Simulation summary

Within rev-vdW-DF2, La3LuO4Bi4S8 (I4mm) is found to have an enthalpy of mixing ΔH_mix from the P4/nmm end members LuOBiS2 and LaOBiS2 of 4.203 meV/atom.